DFT results

Task: estimate the B3LYP result for KPb2Cl5 (potassium lead chloride) (space group P21/c, #14) (geometry: r2SCAN-rVV10).
Answer: theoretical VBM–CBM gap 5.0 eV
As measured, it has a band gap of 4.79 eV (monoclinic).